First-principles data

## Ca2Hf2S3O3 (space group Fmm2)
PBE0 results
theoretical electronic band gap: 3.30 eV